First-principles data

- hexagonal La$_2$O$_3$ (P$\bar{3}$m1), Sb substitutional on La, charge -1, spin 1/2, about Cs symmetry, nucleus: La with 7 O at 2.34 to 2.77 Å, 4.03 Å from the atom with the most spin, mean of 2 alike: DFT-HSE06 (remark: this charge is never the stable one; the isotropic part lacks core polarization) smallest-magnitude principal value of the ¹³⁹La hyperfine tensor 18.3 MHz, intermediate-magnitude principal value of the HFC tensor A(¹³⁹La) 18.6 MHz, eigenvalue of the ¹³⁹La hyperfine interaction tensor with the largest absolute value 27.4 MHz
- α-Al2O3 (R-3c), La on Al's site next to Y on Al's site, charge +1, spin 1/2, about C1 symmetry, nucleus: La with 10 O at 2.15 to 3.01 Å, part of the defect, 4.1 Å from the atom with the most spin: DFT-HSE06 (remark: the isotropic part lacks core polarization) smallest-magnitude principal value of the ¹³⁹La hyperfine tensor -3.18 MHz, intermediate-magnitude principal value of the HFC tensor A(¹³⁹La) -3.78 MHz, eigenvalue of the ¹³⁹La hyperfine interaction tensor with the largest absolute value 161 MHz